r2SCAN+rVV10 run on lone Pd adatom on a coherently strained 2 ML Pd overlayer on W(110) (remark: the added element's arrangement is assumed) finished: shortest distance to an Pd atom at the transition state of the lowest-barrier hop = 2.51 Å, transition-state height above the clean surface's topmost atom, for the lowest-barrier hop = 1.90 Å, q_Bader at the saddle point of the easiest hop = 0.03 e, absolute Hirshfeld spin moment of the adatom at the saddle point of the easiest hop = 0.13 μB